DFT results

amorphous In-Ga-Zn-O (In:Ga:Zn = 4:2:3), O atom (bonded to 1 In, 1 Ga and 1 Zn; 3.32 Å from the defect) at an O vacancy holding one H (charge -1; as H on metal; the missing O was bonded to 2 In and 1 Ga; nearest metals Ga at 1.7 Å, In at 2.1 Å, Zn at 2.7 Å, In at 3.4 Å and Zn at 3.5 Å) by r2SCAN meta-GGA (remark: such values missed their lab check; a learned potential made the glass; it may ionize in a larger cell; metals trap two of the electrons, and in HSE06 such forms are almost never as stable as charge +1; includes a lasting rearrangement of the glass) → ¹⁷O quadrupolar coupling constant C_Q 6.51 MHz, η (EFG) 0.15
gas-phase reaction GePh4 → GePh3 + Ph by a collision-limit estimate on ωB97M(2)//PBE0-D3(BJ) (remark: not checked against measurements) → maximum possible log10 k∞ at 200 °C, k∞ in s⁻¹ -22.3, maximum possible log10 k∞ at 300 °C, k∞ in s⁻¹ -14.8, maximum possible log10 k∞ at 400 °C, k∞ in s⁻¹ -9.5
amorphous In-Ga oxide (In:Ga = 1:5), Ga atom (bonded to 4 O; 2.77 Å from the defect) at interstitial H (charge +1; as a hydroxyl; nearest metals Ga at 2.5 Å, Ga at 2.5 Å, Ga at 2.7 Å, Ga at 2.8 Å and Ga at 3.1 Å) by HSE06 on r2SCAN geometries (remark: such values missed their lab check; a learned potential made the glass) → gallium-71 quadrupolar coupling C_Q -14.9 MHz
IrAl (space group Pm-3m), F trapped at a vacancy of Al by RPBE on rescaled r2SCAN geometries (remark: not checked against measurements; the real crystal is probably full of vacancies, unlike this ideal one) → common logarithm of the vacancy content per matrix atom that puts half of the F in F–vacancy complexes at 100 °C -24.8, common logarithm of the vacancy content per matrix atom that puts half of the F in F–vacancy complexes at 400 °C -13.7, common logarithm of the vacancy content per matrix atom that puts half of the F in F–vacancy complexes at 800 °C -8.6
Ge(100)-2×1 saturated with one OH and one H per dimer (OH groups aligned on one side of the row), band of the bend of GeH bonded to three Ge (6 modes per cell) at the reacting site before the step O-H* + HfCl4 → O-HfCl3* + HCl, cell area 1.3 nm² by r2SCAN+rVV10 → harmonic wavenumber of the lowest mode in the band 529 cm-1, ω_harm (highest mode of the band) 557 cm-1
gas-phase dissociative ionization e⁻ + GeH2Me → GeH2 + CH3⁺ + 2 e⁻ by ωB97M-V//ωB97X-D3(BJ) (remark: not checked against measurements) → reaction threshold energy from thermochemistry at 0 K 11.83 eV
amorphous In-Ga-O with In:Ga = 3:1, In atom (with a share of the trapped electrons; neighbours O at 2.08, 2.22, 2.26 and 2.29 Å; nearest metal In at 2.88 Å; 1.91 Å from the defect) at an O vacancy (charge 0; the missing O was bonded to 3 In and 1 Ga; nearest metals In at 1.9 Å, In at 2.2 Å, In at 2.5 Å, Ga at 3.1 Å and Ga at 3.5 Å) by HSE06 on r2SCAN geometries (remark: such values missed their lab check, which had only other elements; a learned potential made the glass; it may ionize in a larger cell; includes a lasting rearrangement of the glass; the sign means little, as η is near 1) → C_Q (e²qQ/h) of ¹¹⁵In -229 MHz, η (EFG) 0.92
gas-phase dissociation Zr(OMe) → Zr + OCH3 by r2SCAN-D4//ωB97X-D3(BJ) (remark: not checked against measurements; an atom's spin-orbit lowering may be too small) → bond dissociation energy (BDE) at 0 K 4.69 eV
the reaction CHC* → C2* + H* on Mo(110) by rev-vdW-DF2 (remark: this method missed its lab check) → forward activation barrier from the adsorbed reactant 1.00 eV
2H-WS2 (space group P63/mmc), interstitial Fe by r2SCAN+rVV10 → iron Bader net charge at a total defect charge of +1 0.81 e, iron Bader net charge at a total defect charge of 0 0.67 e, iron Bader net charge at a total defect charge of -1 0.55 e, iron Bader net charge at a total defect charge of -2 0.47 e
amorphous In-Zn oxide (In:Zn = 1:3), O atom (bonded to 4 Zn; 2.89 Å from the defect) at an O vacancy holding one H (charge +1; as H on metal; the missing O was bonded to 1 In and 3 Zn; nearest metals In at 1.9 Å, Zn at 2.0 Å, Zn at 2.0 Å, Zn at 2.3 Å and Zn at 3.4 Å) by r2SCAN meta-GGA (remark: not checked against measurements; a learned potential made the glass; includes a lasting rearrangement of the glass; without the cell's charged background, about 0.2 eV higher per unit of positive charge; with the core hole its sign may differ) → initial-state O 1s core-level binding energy shift relative to the O average in the defect-free film 0.29 eV, initial-state O 1s core-level binding energy shift relative to the same atom in the defect-free structure 0.30 eV
gas-phase dissociative electron attachment e⁻ + CoMe2 → CoMe⁻ + CH3 by CCSD(T)//ωB97X-D3(BJ) (remark: not checked against measurements; a ground state's spin is unsure) → reaction threshold energy from thermochemistry at 0 K 1.58 eV
cleavage of CHCCH* into CHC* and CH* on IrSi(011) terminated by Si (axis convention b < a < c) by RPBE//rev-vdW-DF2 → forward activation barrier from the adsorbed reactant 1.92 eV
Si3≡Si• dangling bond near the Si2N2O/Si(001) interface, 1.0 Å into the Si from interface 2, total charge +1, reaction: Si-H → bare Si + H in a nearby bond by r2SCAN + harmonic transition-state theory (remark: one path at one site in one model; the products have a lower arrangement; only H's modes are counted; no tunnelling; the same calculation in HSE06 missed its lab check) → k_H/k_D for the reverse reaction at 125 °C 1.8, k_H/k_D for the reverse reaction at 400 °C 1.6
Ru at the fcc Cu Σ9 (221)[1-10] symmetric tilt GB, area per solute atom of 0.77 nm² by RPBE (remark: only its sign in r2SCAN was checked against measurements) → Rice-Wang change in work of separation per solute atom, solute at its most stable site on either fracture surface (negative if embrittling) 0.06 eV
thermal ALD of Rh on Rh(111) from Rh(acac)3, then O2, doses: 10 Pa for 2 s then 100 Pa for 10 s, with 5 s purges, acac: acetylacetonate by a mean-field microkinetic model on RPBE//rev-vdW-DF2 (worse than guessing on published processes) (remark: this model missed its lab check; the model has no sink for the precursor's carbon, so any that stays limits growth; etching; that may be false, as this functional puts deposition too far uphill; the outcome rests on a by-product's vapour pressure, which is very unsure; etching may be this functional's error) → net number of Rh atoms deposited per unit area per cycle at 400 °C -1.5 atoms/nm²
gas-phase reaction InH2Me → InHMe + H by ωB97M(2)//PBE0-D3(BJ) (remark: not checked against measurements) → bond dissociation enthalpy, ΔH_298 300.0 kJ mol⁻¹
InAs, zirconium atom occupying an indium lattice site (ZrIn) by HSE06 hybrid DFT → d_min(Zr–As), q = +1 2.61 Å, Zr off-site displacement, q = +1 0.11 Å
O vacancy near the amorphous HfO2/amorphous InGaZn4O7 interface, at a depth of 4.0 Å in amorphous InGaZn4O7 from interface 2, with 1 Ga and 2 Zn nearest neighbors by HISS (remark: one site in one model; one charge is only metastable; the glass itself may hold the carrier; includes a wider rearrangement of the stack; not converged with the cell's size; a lower structure may be missing; the same calculation in HSE06 missed its lab check) → (+2/+1) charge transition level above the VBM of amorphous InGaZn4O7 3.85 eV
gas-phase dissociative ionization e⁻ + tBuI → CH3CICH3 + CH3⁺ + 2 e⁻, parent molecule: tert-butyl iodide by PBE0-D3(BJ)//ωB97X-D3(BJ) → reaction threshold energy from thermochemistry at 0 K 13.52 eV
O vacancy near the amorphous HfO2/amorphous InGaZnO4 interface, within non-crystalline InGaZnO4, 2.4 Å from interface no. 1 by TASK (remark: one site in one model; shallow levels aren't counted; includes a wider rearrangement of the stack; a lower structure may be missing) → stable defect charge at E_F − E_V = 0, with E_V that of a-InGaZnO4 2 e, stable charge q with the Fermi energy at the amorphous InGaZnO4 conduction-band edge 0.00 e
amorphous Al2O3 with 7.2 OH per nm², reaction OH* + EtSH → SEt* + H2O (EtSH = ethanethiol), 1.11 nm² cell by rev-vdW-DF2//r2SCAN+rVV10 (remark: not checked against measurements; one patch of a glass that a learned potential made; other bonds change too; the slab has a lower form) → reaction energy to the adsorbed products, relative to the separated reactants -0.02 eV, reaction energy between isolated reactants and isolated products 0.96 eV, ΔE_des (gaseous product) 0.98 eV
AlAs, boron interstitial migration, path: the lowest for long-range travel, charge +1 by r2SCAN meta-GGA (remark: a rival form or path lies close; not checked against measurements) → migration barrier at a hydrostatic volumetric strain of -1.5% 0.267 eV, migration barrier at a hydrostatic volumetric strain of +1.5% 0.412 eV, minimum hopping barrier among orientations at ε_biaxial = -2% in the (001) plane 0.248 eV, minimum hopping barrier among orientations at ε_biaxial = +2% in the (001) plane 0.421 eV, minimum hopping barrier among orientations at ε = -1% under uniaxial stress σ ∥ [110] 0.335 eV, minimum hopping barrier among orientations at ε = +1% under uniaxial stress σ ∥ [110] 0.384 eV
amorphous InGaZnO4 surface at a coverage of 6.9 OH per nm², surface O atom (bonded to Ga, Zn and In, and to Zn of the adsorbate; 2.1 Å below the adsorbate-free surface's top heavy atom) beside the adsorbed product of the step O-ZnEt* + H2O → O-Zn(OH)* + C2H6 (earlier: ZnEt2 binds at O-H and loses Et as C2H6), surface concentration Γ = 0.86 nm⁻² by PBEsol ΔSCF on r2SCAN+rVV10 geometries (remark: its lab check passed, but had no case like this; one small patch, and a learned potential made the glass; the surface is metastable, as it has a lower form; the product may have lower forms) → O 1s core-level binding energy (CLBE, from the surface's pre-adsorption vacuum level, aligned to one measured peak) 535.14 eV, O 1s CLS relative to the substrate component 0.50 eV
(101)-oriented α-cristobalite SiO2 with surface concentrations of 2.4 × 10¹⁴ OSi(CH3)3/cm² and 2.4 × 10¹⁴ OH/cm², surface C atom (bonded to 3 H, and to C of the adsorbate; 0.6 Å below the adsorbate-free surface's top heavy atom) beside reacted CO2 (turned into C2H3O2 (with CH3 from the slab, on Si)), surface concentration Γ = 0.61 nm⁻² by r2SCAN on r2SCAN+rVV10 geometries (remark: one of several forms of this termination; other products may be lower) → ground-state q_Bader(C) -0.01 e, C Bader charge (core-hole state, incl. hole charge) -1.13 e
splitting of Ti(HI)NI3* into TiNI3* + HI* on the mixed nitrogen/titanium-terminated TiN(100) surface by rev-vdW-DF2 (remark: this method missed its lab check; no saddle was found on the path) → maximum energy along the proposed reaction path, relative to the adsorbed reactant 0.11 eV
Ru(acac)2(CO)2 adsorbed on Ru(0001) precovered with 1.9 acac per nm², 1.59 nm² cell, acac: acetylacetonate by rev-vdW-DF2 → shortest ruthenium-ruthenium bond from adsorbate to surface 2.90 Å, closest C(ads)–Ru(surf) contact 2.05 Å, closest O(ads)–Ru(surf) contact 2.09 Å, largest C-C bond length inside the adsorbate 1.51 Å, maximum Ru-O bond length within the adsorbate 2.13 Å, maximum C-O bond length within the adsorbate 1.36 Å
ferroelectric orthorhombic phase of HfO2 with 6.25% Si on cation sites, the dopants filling neighbouring cation layers perpendicular to [010] one after another, stress-free Hf30Si2O64 cell, monodomain, 1 = long axis, 3 = polarization direction with fluorite as the nonpolar reference by r2SCAN+rVV10 (remark: not checked against measurements; linear only in small strains) → elastic stiffness constant C44 82 GPa, elastic stiffness constant C55 56 GPa, elastic stiffness constant C66 102 GPa
4H-SiC, vacancy–nitrogen defect pair (VSi–NC), 4H polytype, charge -3, on the Si site with 4 C at 1.88 to 1.89 Å and the C site with 4 Si at 1.88 to 1.90 Å, atom: Si with 1 N at 1.76 Å and 3 C at 1.88 to 1.90 Å, 1.8 Å from the defect by r2SCAN meta-GGA → Si Bader charge q (ground state) 2.81 e, change in Si Bader charge relative to the perfect crystal 0.08 e
monoclinic HfO2 (space group P21/c, monoclinic), beryllium atom occupying a hafnium lattice site (BeHf), total magnetic moment 0 μB for q = 0 and 1 μB for q = -1, metastable configuration at q = -1 by DD-r2SCAN (remark: it has rearranged away from the named sites; the same atoms are lower as another defect; one charge is never the lowest (negative U); such values missed their lab check) → photon energy of vertical emission on electron capture at charge 0, if radiative 0.17 eV
gaseous TeF4, name: tellurium tetrafluoride by PBE0-D3(BJ)//ωB97X-D3(BJ) (remark: this method's mean absolute error is over its lab check's limit) → electron affinity (adiabatic) 2.14 eV
substitution of NH3 for H2O in aqueous [Ru(NH3)2(H2O)4]²⁺ to form [Ru(NH3)3(H2O)3]²⁺ by ωB97M-V/SMD//B3LYP-D4 with no outer waters (remark: this method missed its lab check; the method's mean absolute error on like measurements is 8.1 log units) → log10 of the complex formation constant at 25 °C 8.4, standard Gibbs free energy change for the reaction at 25 °C -47.9 kJ mol⁻¹